{"compound": "Cl absorbed interstitially just beneath the CoSi2(110) surface with Co/Si termination", "system": "1.2 Cl atoms/nm², most stable site 2.15 to 4.3 Å deep", "method": "BEEF-vdW on rescaled rev-vdW-DF2 geometries", "remark": "the same calculation in rev-vdW-DF2 missed its lab check on pure metals; metastable, as a structure with a displaced host atom lies over 1 eV lower", "reaction energy for HCl(g) → Cl(absorbed) + ½ H2(g) (negative if exothermic) [eV]": 4.95, "energy with respect to surface-adsorbed Cl [eV]": 5.90}
{"compound": "B at a subsurface interstitial site of FM Ni(100)", "system": "1.8 B atoms/nm², most stable site up to 2.15 Å deep", "method": "r2SCAN+rVV10 on rescaled rev-vdW-DF2 geometries", "remark": "the same calculation in rev-vdW-DF2 missed its lab check on pure metals; a host atom moved far off its site", "reaction energy ΔE for BH3(g) → absorbed B + 3/2 H2(g) (ΔE < 0 exothermic) [eV]": -1.39, "energy with respect to surface-adsorbed B [eV]": 0.35}
{"compound": "C absorbed interstitially just under the Sc-terminated ScSi(010) surface", "system": "axes c < a < b, 1.7 C atoms/nm², most stable site 2.15 to 4.3 Å deep", "method": "r2SCAN+rVV10 on rescaled rev-vdW-DF2 geometries", "remark": "the same calculation in rev-vdW-DF2 missed its lab check on pure metals; run without spin, though it may be magnetic", "carbon absorption energy from CH4 gas with release of 2 H2 to the gas phase (positive = endothermic) [eV]": 2.14, "energy with respect to surface-adsorbed C [eV]": -0.53}
{"compound": "atomic sulfur incorporated interstitially just below the (100)-oriented Cu surface", "system": "1.7 S atoms/nm², most stable site 2.15 to 4.3 Å deep", "method": "r2SCAN+rVV10 on rescaled rev-vdW-DF2 geometries", "remark": "the same calculation in rev-vdW-DF2 missed its lab check on pure metals", "energy of absorption of sulfur with respect to gaseous H2S minus H2 (negative when exothermic) [eV]": 2.63, "energy with respect to surface-adsorbed S [eV]": 4.67}
{"compound": "TiN(100) with C in subsurface interstitial sites", "system": "1.4 C atoms/nm², most stable site up to 2.15 Å deep", "method": "RPBE on rescaled rev-vdW-DF2 geometries", "remark": "the same calculation in rev-vdW-DF2 missed its lab check on pure metals; a host atom moved far off its site", "carbon absorption energy from CH4 gas with release of 2 H2 to the gas phase (positive = endothermic) [eV]": 2.82}
{"compound": "O_i below the Mo/Si-terminated tetragonal MoSi2(110) surface (subsurface interstitial)", "system": "1.9 O atoms/nm², most stable site 2.15 to 4.3 Å deep", "method": "BEEF-vdW on rescaled rev-vdW-DF2 geometries", "remark": "the same calculation in rev-vdW-DF2 missed its lab check on pure metals", "energy of absorption of oxygen with respect to gaseous H2O minus H2 (negative when exothermic) [eV]": 3.20, "energy with respect to surface-adsorbed O [eV]": 4.12}
{"compound": "subsurface interstitial Cl under the Mo(100) surface", "system": "1.3 Cl atoms/nm², most stable site 2.15 to 4.3 Å deep", "method": "RPBE on rescaled rev-vdW-DF2 geometries", "remark": "the same calculation in rev-vdW-DF2 missed its lab check on pure metals; metastable, as a structure with a displaced host atom lies over 1 eV lower", "reaction energy for HCl(g) → Cl(absorbed) + ½ H2(g) (negative if exothermic) [eV]": 6.80, "energy with respect to surface-adsorbed Cl [eV]": 8.71}
{"compound": "Si-terminated RhSi(011) (MnP type) with subsurface interstitial B", "system": "axes b < a < c, 1.3 B atoms/nm², most stable site up to 2.15 Å deep", "method": "rev-vdW-DF2", "remark": "this method missed its lab check on pure metals; metastable, as a structure with a displaced host atom lies lower", "reaction energy ΔE for BH3(g) → absorbed B + 3/2 H2(g) (ΔE < 0 exothermic) [eV]": -0.11, "energy with respect to surface-adsorbed B [eV]": -0.03}
{"compound": "B absorbed interstitially just beneath the TiSi(210) surface with Si/Ti termination", "system": "axes b < c < a, 1.0 B atoms/nm², most stable site up to 2.15 Å deep", "method": "rev-vdW-DF2", "remark": "this method missed its lab check on pure metals; run without spin, though it may be magnetic; a host atom moved far off its site", "reaction energy ΔE for BH3(g) → absorbed B + 3/2 H2(g) (ΔE < 0 exothermic) [eV]": -1.12, "energy with respect to surface-adsorbed B [eV]": -1.60}
{"compound": "subsurface interstitial F under the Ni/Si-terminated NiSi(010) surface", "system": "axes b < a < c, 1.7 F atoms/nm², most stable site up to 2.15 Å deep", "method": "RPBE on rescaled rev-vdW-DF2 geometries", "remark": "the same calculation in rev-vdW-DF2 missed its lab check on pure metals; metastable, as a structure with a displaced host atom lies lower", "reaction energy for HF(g) → F(absorbed) + ½ H2(g) (negative if exothermic) [eV]": 2.67, "energy with respect to surface-adsorbed F [eV]": 4.05}
{"compound": "atomic chlorine incorporated interstitially just below the (0001)-oriented Ti surface", "system": "1.9 Cl atoms/nm², most stable site 2.15 to 4.3 Å deep", "method": "rev-vdW-DF2", "remark": "this method missed its lab check on pure metals; magnetic, but relaxed without spin", "reaction energy for HCl(g) → Cl(absorbed) + ½ H2(g) (negative if exothermic) [eV]": -0.23, "energy with respect to surface-adsorbed Cl [eV]": 2.63}
{"compound": "H absorbed interstitially just under the Al-terminated NiAl(100) surface", "system": "1.5 H atoms/nm², most stable site up to 2.15 Å deep", "method": "BEEF-vdW on rescaled rev-vdW-DF2 geometries", "remark": "the same calculation in rev-vdW-DF2 missed its lab check on pure metals; the clean slab may be magnetic", "dissociative absorption energy of gaseous H2 per H atom (negative for exothermic uptake) [eV]": 0.98}
{"compound": "subsurface interstitial F under the stepped Ir(211) surface", "system": "1.4 F atoms/nm², most stable site up to 2.15 Å deep", "method": "BEEF-vdW on rescaled rev-vdW-DF2 geometries", "remark": "the same calculation in rev-vdW-DF2 missed its lab check on pure metals; a host atom moved far off its site; metastable, as a structure with a displaced host atom lies lower", "reaction energy for HF(g) → F(absorbed) + ½ H2(g) (negative if exothermic) [eV]": 4.60, "energy with respect to surface-adsorbed F [eV]": 4.97}
{"compound": "atomic boron incorporated interstitially just below the (110)-oriented Rh surface", "system": "1.6 B atoms/nm², most stable site 2.15 to 4.3 Å deep", "method": "rev-vdW-DF2", "remark": "this method missed its lab check on pure metals", "reaction energy ΔE for BH3(g) → absorbed B + 3/2 H2(g) (ΔE < 0 exothermic) [eV]": -1.07, "energy with respect to surface-adsorbed B [eV]": 0.75}
{"compound": "F absorbed interstitially just under the Al-terminated Al3Ti(110) surface", "system": "1.4 F atoms/nm², most stable site 2.15 to 5 Å deep", "method": "RPBE on rescaled rev-vdW-DF2 geometries", "remark": "the same calculation in rev-vdW-DF2 missed its lab check on pure metals", "reaction energy for HF(g) → F(absorbed) + ½ H2(g) (negative if exothermic) [eV]": 1.18, "energy with respect to surface-adsorbed F [eV]": 2.43}
{"compound": "subsurface F interstitial in N-terminated ε-TaN(10-11)", "system": "1.2 F atoms/nm², most stable site up to 2.15 Å deep", "method": "rev-vdW-DF2", "remark": "this method missed its lab check on pure metals; metastable, as a structure with a displaced host atom lies lower", "reaction energy for HF(g) → F(absorbed) + ½ H2(g) (negative if exothermic) [eV]": 1.66, "energy with respect to surface-adsorbed F [eV]": 4.08}